Simulation summary

- monoclinic Na2Mg3H8 (space group C2/m, monoclinic): r2SCAN ΔEf -0.28 eV atom⁻¹